Simulation summary

PET-OMat-S (machine-learned potential) gives rhombohedral Ca4S3 in R-3m, #166 a lowest Γ-point phonon frequency excluding acoustic modes (imaginary reported as negative) of 77.18 1/cm.
DFT-r2SCAN gives YVO3 in Pm-3m (remark: doubtful) a lowest Γ-point phonon frequency excluding acoustic modes (imaginary reported as negative) of -145.9 1/cm.
DFT-PBEsol gives NaBrF6 in R-3m a lowest Γ-point phonon frequency excluding acoustic modes (imaginary reported as negative) of -111.9 1/cm, an average high-frequency dielectric constant of 2.318, a directionally averaged long-wavelength refractive index of 1.522 and a birefringence (n_e − n_o) of -0.016.
DFT-PBEsol gives orthorhombic PtHg4Cu3 in Pmmm, #47 a lowest Γ-point phonon frequency excluding acoustic modes (imaginary reported as negative) of 12.34 1/cm.